compound, system, functional, remark, solute-induced increase in specific grain boundary resistance [fΩ m²], resistance-area product [fΩ m²], R̄ [%], specific Landauer conductance (per unit area) [×10¹⁵ S/m²]
Mn substituting for Cu at the (211) twin boundary in θ-CuAl2, boundary loaded with 1.36 solute atoms per nm², LDA + Landauer transport, the same calculation in r2SCAN missed its lab check on pure metals' clean boundaries; may include another fault beside the boundary; what a magnetic solute adds depends strongly on the functional; the functionals differ on the solute's moment; may not be converged, 0.134, 0.984, 49.6, 0.5042